## rhombohedral Pt2Te2Se (R-3m, No. 166)
Boltzmann equation in the hybrid HSE06+D3 results
remark: relaxed again to a c axis 12% shorter than its try's
wave-like tunneling fraction of κL at 300 K from the Boltzmann transport equation with HSE06: 1.84 %
average phonon linewidth-to-frequency ratio at 300 K from the Boltzmann transport equation with HSE06: 0.46 %

## Sn5Te6 (R-3m)
Boltzmann equation in the hybrid HSE06+D3 results
wave-like tunneling fraction of κL at 300 K from the Boltzmann transport equation with HSE06: 9.23 %
average phonon linewidth-to-frequency ratio at 300 K from the Boltzmann transport equation with HSE06: 1.53 %